We ran r2SCAN meta-GGA on HgCdTe2 [P3m1, trigonal] and found that its minimum optical phonon frequency ω_min at the Γ point (imaginary modes negative) is 22.06 cm⁻¹.

When NiAs-type SnCu [P63/mmc] (-1.5% uniaxial strain along [0001]) is calculated with PET-OMat-S (machine-learned potential), the minimum optical phonon frequency ω_min at the Γ point (imaginary modes negative) is 103.1 cm⁻¹.

We ran GFN1-xTB (tight binding) on SiGe [Pmma, orthorhombic] (+1% biaxial strain in the (001) plane) and found that its minimum optical phonon frequency ω_min at the Γ point (imaginary modes negative) is 85.04 cm⁻¹.

We ran PET-OMat-S (machine-learned potential) on Na6SiS [P-6m2] and found that its minimum optical phonon frequency ω_min at the Γ point (imaginary modes negative) is 60.68 cm⁻¹.

We ran r²SCAN+D3(BJ) on alpha-BeCl2 [Ibam] and found that its minimum optical phonon frequency ω_min at the Γ point (imaginary modes negative) is 75.69 cm⁻¹.

We ran PET-MAD-S 1.6 (machine-learned potential) on TiSi2O6 [C2] (+1.5% biaxial strain in the (001) plane, other dimensions held) and found that its minimum optical phonon frequency ω_min at the Γ point (imaginary modes negative) is 72.68 cm⁻¹.

When CdTlAg4La2 [P4/mmm, tetragonal] is calculated with r2SCAN meta-GGA, the minimum optical phonon frequency ω_min at the Γ point (imaginary modes negative) is -34.16 cm⁻¹.

We ran DFT-LDA on Pb2SSe [R-3m, rhombohedral] and found that its minimum optical phonon frequency ω_min at the Γ point (imaginary modes negative) is 59.47 cm⁻¹.

When B2 ZnY (+2% biaxial strain in the (111) plane, other dimensions held) is calculated with PET-MAD-S 1.6 (machine-learned potential), the minimum optical phonon frequency ω_min at the Γ point (imaginary modes negative) is 128.8 cm⁻¹.

When Cu2ReCl6 [R-3, rhombohedral] is calculated with r²SCAN+rVV10 (remark: not the ground state; doubtful), the minimum optical phonon frequency ω_min at the Γ point (imaginary modes negative) is 52.54 cm⁻¹.

We ran DFT (PBE) on TiZrPb2O6 [P4/mmm, tetragonal] and found that its minimum optical phonon frequency ω_min at the Γ point (imaginary modes negative) is -274.4 cm⁻¹.

We ran PET-OMAD-S (machine-learned potential) on Nb2W [P-3m1, trigonal] and found that its minimum optical phonon frequency ω_min at the Γ point (imaginary modes negative) is 127.5 cm⁻¹.

When HfSiC2 [P3m1, trigonal] (-1% biaxial strain in the (11-20) plane) is calculated with DFT (PBE), the minimum optical phonon frequency ω_min at the Γ point (imaginary modes negative) is 29.15 cm⁻¹.

When GaAl5P6 [P31m, trigonal] (-1.6% biaxial strain in the (0001) plane) is calculated with r²SCAN+D3(BJ)-ATM, the minimum optical phonon frequency ω_min at the Γ point (imaginary modes negative) is 100.9 cm⁻¹.

We ran PET-OMat-S+D3(BJ) (machine-learned potential) on 1T-HfSe2 and found that its minimum optical phonon frequency ω_min at the Γ point (imaginary modes negative) is 88.43 cm⁻¹.

In the lab, unstrained ZrSiO4 (zircon) shows a refractive index of 1.923 (at 589 nm, birefringent). In the lab, unstrained ZrSiO4 (zircon, I41/amd) shows an electronic permittivity of 3.84 (above 10^12 Hz). We ran DFT (PBEsol) on ZrSiO4 [P21/c] (on the lattice of GeSiO4) and found that its minimum optical phonon frequency ω_min at the Γ point (imaginary modes negative) is -193.4 cm⁻¹, its direction-averaged optical dielectric constant is 5.008 and its n_avg (long-wavelength limit, mean over directions) is 2.238.